{"compound": "CuReO4", "space_group": "Cmcm", "method": "r2SCAN+rVV10", "magnetic moment per atom [μB per atom]": 0.00}
{"compound": "La₂BaO₂F₄", "space_group": "P4/nmm", "method": "r2SCAN meta-GGA", "electronic dielectric permittivity ε_el (r2SCAN meta-GGA)": 3.00}
{"compound": "ThCe₂O₆", "space_group": "I4/mmm", "method": "r2SCAN meta-GGA", "volume [Å³ per atom]": 13.8}
{"compound": "gallium-doped germanium grown at 900 °C with a dopant concentration of 10^19.9 cm⁻³", "method": "HSE with exchange set by host (25% Si, 33% Ge)", "log₁₀ of the free-hole density n_h in cm⁻³": 19.90, "acceptor binding energy [eV]": 0.00983}
{"compound": "Ga₂MgY₂", "space_group": "P4/mbm", "method": "DFT (PBE)", "magnetic moment per atom [μB per atom]": 0.00}
{"compound": "LiCs₂SbCl₆", "space_group": "Fm3̄m", "system": "Hᵢ defect", "method": "the study of a defect (r2SCAN+rVV10, against HSE06's band edges)", "defect formation energy of interstitial hydrogen in the +1 charge state for E_F at the top of the valence band [eV]": 0.04, "defect formation energy E_f (E_F at midgap, most favorable chemical potentials) [eV]": 1.91}
{"compound": "In₂TeO₆", "space_group": "P312", "method": "r2SCAN+rVV10", "volume [Å³ per atom]": 12.2}
{"compound": "Ag2TiO3", "space_group": "C2/m", "method": "r2SCAN+rVV10", "ΔE_f [eV per atom]": -1.76}
{"compound": "Al₄PtGd₂Si₂", "space_group": "I4/mmm", "method": "r2SCAN meta-GGA", "ΔE_f [eV per atom]": -0.78}
{"compound": "GaP:Mg ([Mg] = 5×10¹⁶ cm⁻³, ε = +0.4%)", "method": "VASP (PBEsol)", "remark": "the next with an even envelope", "ΔE to the next level [meV]": 20.9}
{"compound": "LiRuGa2", "space_group": "Fm-3m", "method": "r2SCAN meta-GGA", "ρ [g/cm³]": 7.61, "energy relative to competing phases [meV per atom]": 50, "energy of cohesion [eV per atom]": 3.74, "electronic DOS g(E_F) [per eV per atom]": 0.39}
{"compound": "TiMoGeC", "space_group": "P3m1", "method": "r2SCAN meta-GGA", "magnetic moment per atom [μB per atom]": 0.00}